With r2SCAN, we obtain for TiRuNb2O8 in C222 (remark: doubtful: it includes the strain energy of another functional's geometry) an E_mix (ref. TiNbO4 and RuNbO4, both I-4m2) of -51.51 meV/atom.

Calculations on nitrogen incorporated on the sulfur sublattice (NS) (site 2 of 3) in TiS3 in P21/m (site fraction 1/24) with r²SCAN+D3(BJ) yield a substitution energy E_sub of 2.73 eV.

With PBEsol, we obtain for the (11-20) surface of PtRh in R-3m (5.5 Å thick film) a density of electronic states g(E) within roughly 0.2 eV on either side of the Fermi level of 2.005 states/eV per atom.

Calculations on the (110) surface of Co3Ru2Si5 in P4/mmm (8.1 Å thick film) with SevenNet-0 (machine-learned potential) yield an E_surf of 0.75 J/m^2.

With PBEsol, we obtain for the (100) surface of CdKSb in P4/nmm (4.8 Å thick film) a computed lowest direct band-gap energy E_dir of 0.559 eV.

Calculations on InWO3 in Pm-3m with PBEsol yield a bulk modulus K of 219 GPa.

Calculations on ordered CuCl0.5Br0.5 in Pmc21 with SevenNet-0 (machine-learned potential) yield a formation energy per atom of -0.39 eV/atom.

Calculations on the (10-10) surface of trigonal K2GeF6 (9.7 Å thick film) with PBEsol yield an electron affinity of 1.37 eV.

With PBEsol, we obtain for the (11-20) surface of WC-type MoP (8.1 Å thick film) (remark: doubtful: it includes the strain energy of another functional's geometry) an E_surf of 2.73 J/m^2.

Calculations on barium incorporated on the strontium sublattice (BaSr) in ordered SrZr0.5Ti0.5O3 in I4/m (site fraction 1/6) with r2SCAN (remark: doubtful: two programs disagree under PBEsol) yield a substitution energy E_sub of 0.16 eV.

With r2SCAN, we obtain for a neutral hydrogen interstitial defect (H_i) in ordered LiTa0.5Nb0.5O3 in R3 (40-atom host supercell, chemical potentials taken from the elemental phases) (remark: doubtful: it includes the strain energy of another functional's geometry) an E_form of 1.44 eV.

Calculations on the (101) surface of CuO in P42/mmc (5.1 Å thick film) with PBE yield a density of electronic states g(E) within roughly 0.2 eV on either side of the Fermi level of 0.696 states/eV per atom.